Computed values

Within harmonic transition-state theory on r2SCAN+rVV10//rev-vdW-DF2, the reaction Ni(tmeda)Cl2* → Ni(CH3N(CH2)CH2CH2N(CH3)CH3)Cl2* + H* on Ni/Si-terminated NiSi(111) precovered with 5.2 Cl per nm² (1.54 nm² cell, tmeda: tetramethylethylenediamine) (remark: the same calculation in rev-vdW-DF2 missed its lab check on clean surfaces' barriers; the layer rearranges into a higher form than its reference, and a lower one may exist; the search may have missed a lower arrangement of the layer; may be too fast, as any rise to the separated fragments isn't counted; may be bound too weakly, as this method favours another spin) is found to have a decadic logarithm of the forward rate coefficient in s⁻¹ at 200 °C of -8.2, a decadic logarithm of the forward rate coefficient in s⁻¹ at 300 °C of -4.6, a decadic logarithm of the forward rate coefficient in s⁻¹ at 400 °C of -2.1 and a log10(reaction probability per collision from the gas) at 300 °C, site blocking by the layer ignored of -15.3.